Q: What does r²SCAN give for cubic Hf3Sn (space group Pm-3m)?
A: The shear modulus G is 58 GPa and the Young's modulus E is 149 GPa.

Task: estimate the GGA-PBE result for hexagonal YScSeS (space group P6_3mc).
Answer: shear modulus G 51 GPa and Young's modulus E 127 GPa

Task: estimate the r²SCAN result for YScIr4B4 (space group F222).
Answer: shear modulus G 53 GPa and Young's modulus E 146 GPa

Q: What does r²SCAN give for TiCuSiP (space group P4/nmm)?
A: The shear modulus G is 91 GPa and the Young's modulus E is 226 GPa.

Q: What does r²SCAN+rVV10 give for cubic cesium thallium trichloride (space group Fm-3m)?
A: The shear modulus G is 8 GPa and the Young's modulus E is 21 GPa.

Task: estimate the r²SCAN result for tetragonal Mo9H (space group I-4m2).
Answer: shear modulus G 116 GPa and Young's modulus E 304 GPa

Q: What does r²SCAN give for trigonal TiVS2 (space group P-3m1) (spin-restricted)?
A: The shear modulus G is 116 GPa and the Young's modulus E is 280 GPa.

Q: What does r²SCAN give for orthorhombic TlLuCo2O6 (space group Pmc2_1)?
A: The shear modulus G is 103 GPa and the Young's modulus E is 267 GPa.